Formula, Symmetry, Method, Remark, Result
MoCr3N, Pm-3m, r2SCAN, -, log moment slope with log volume 3.68; hydrostatic bulk modulus 178 GPa
YAlSe3, Pm, r2SCAN+rVV10, -, bulk over shear modulus 1.71; longitudinal sound speed 3.70 km/s; transverse sound speed 2.12 km/s; mean sound speed 2.36 km/s; Debye temperature 233 K; minimum lattice thermal conductivity 0.49 W/(m K)
Ba2CdP2, Cmc2_1, r2SCAN+rVV10, -, gap slope with pressure 46.5 meV/GPa; computed gap slope with log volume -2.01 eV; computed least direct gap slope with log volume -2.01 eV; hydrostatic bulk modulus 43.1 GPa
Cs2EuNb6Br18, R-3, r2SCAN+rVV10, -, "band centre from the valence band top (filled shells, Nb 4d) -3.72 eV; electrons per atom (filled shells, Br 4p) 5.3; band centre from the valence band top (filled shells, Br 4p) -4.64 eV"
copper(II) diselenite, Pbcn, r2SCAN+U, -, mean Bader basin volume (Cu) 9.4 Å³; mean Bader basin volume (Se) 13.4 Å³; mean Bader basin volume (O) 13.8 Å³
VW, Imma, r2SCAN, -, permittivity at 633 nm (ε1) -1.5; permittivity at 633 nm (ε2) 25
Li4(O2)3, Cc, r2SCAN, elastically unstable, density 2.22 g/cm³
KTlGeSe3, C2/m, HSE06, -, computed least direct gap 2.17 eV; computed band gap with spin-orbit coupling 1.84 eV; computed least direct gap with spin-orbit coupling 2.13 eV
Ru2TaIn, Fm-3m, r2SCAN, -, computed band gap with spin-orbit coupling 0.00 eV
Ca2Pt4Al3Si, P-4m2, r2SCAN, -, reflectance (450 nm) 54 %; reflectance (550 nm) 63 %; reflectance (633 nm) 69 %; reflectance (650 nm) 69 %
Ba12Pd5Cu, C2/m, r2SCAN+rVV10, -, volume 45.3 Å³ per atom
Ba3Ga4Al2, C2/m, r2SCAN, -, interband ε2 (0.5 eV) 37; interband ε2 (0.75 eV) 20; interband ε2 (1 eV) 18; interband ε2 (1.25 eV) 19; interband ε2 (1.5 eV) 16; interband ε2 (2 eV) 16
NiRh4Zn5, P4/mmm, r2SCAN, -, reflectance (450 nm) 50 %; reflectance (550 nm) 52 %; reflectance (633 nm) 52 %; reflectance (650 nm) 53 %
Hf3Zr3CoAl2, P-62m, r2SCAN, -, magnetisation 0.029 T; spin polarisation at Fermi level -12 %
In3Ga3Sn8, Immm, r2SCAN, -, resistivity times mean free path along worst axis 13.8 ×10⁻¹⁶ Ω m²
CsGdMgS3, Cmcm, HSE06, -, computed least direct gap 3.90 eV